Simulation summary

Calculations on Cs$_3$Nb$_2$AsSe$_{11}$ (Cc, monoclinic) with GGA-PBEsol yield a formation energy of -0.8 eV per atom.
With RPBE, we obtain for chalcopyrite ZnGeAs2 (I-42d) a formation energy of -0.1 eV per atom. Measurements on ZnGeAs2 (I-42d) find a formation enthalpy of -73.2 kJ/mol, or -0.19 eV/atom.
Calculations on IrS$_2$ (Pnma, orthorhombic) with HSE06 yield a formation energy of -0.6 eV per atom. When it is measured, the formation enthalpy is -138 kJ/mol, or -0.4768 eV/atom.
Calculations on CrB-type PrNi with PBE+D3 yield a formation energy of -0.3 eV per atom. As measured, PrNi (Cmcm) has a formation enthalpy of -56.2 kJ/mol (CrB type).
Calculations on AuI (P42/ncm) with PET-OMat (a learned potential that was trained on PBE), at its own relaxed structure and not DFT's yield a formation energy of -0.1 eV per atom. Experiment gives it a formation enthalpy of 0 eV/atom (298 K).
Calculations on Ni3S4 (Fd-3m) with vdW-DF3-opt2 yield a formation energy of -0.5 eV per atom. When it is measured, the formation enthalpy is -0.446 eV/atom (298 K).
With revPBE+D3, we obtain for SrCd$_2$Sb$_2$ (P$\bar{3}$m1, trigonal) a formation energy of -0.5 eV per atom.
With HSE06, we obtain for tetragonal PtS a formation energy of -0.6 eV per atom. Experiment gives it a formation enthalpy of -0.423 eV/atom (cooperite).